Simulation summary

Calculations on tetragonal NiCs2O2 [I4/mmm] with r²SCAN+U+rVV10 and HSE06 yield a maximum polar-mode LO frequency ωLO of 891 1/cm.
With DFT-r2SCAN, we obtain for AgRhF4 [P21/c] a maximum polar-mode LO frequency ωLO of 591 1/cm.
With r²SCAN+U and HSE06, we obtain for ZnNiSnF6 [P312] a maximum polar-mode LO frequency ωLO of 470 1/cm.
Calculations on Ca2ZrSnO6 [R3] with DFT-r2SCAN yield a maximum polar-mode LO frequency ωLO of 760 1/cm.
Calculations on triclinic Ag2SrSiSeS3 [P1] with DFT-r2SCAN yield a maximum polar-mode LO frequency ωLO of 536 1/cm.
Calculations on RbCuCl3 [C2/c] with r²SCAN+rVV10 and HSE06 yield a maximum polar-mode LO frequency ωLO of 307 1/cm.
With r²SCAN and r²SCAN+rVV10, we obtain for orthorhombic V2O5 [Pnma] a maximum polar-mode LO frequency ωLO of 1111 1/cm.
Calculations on orthorhombic KMgN2H3 [Pnma] with DFT-r2SCAN yield a maximum polar-mode LO frequency ωLO of 3511 1/cm.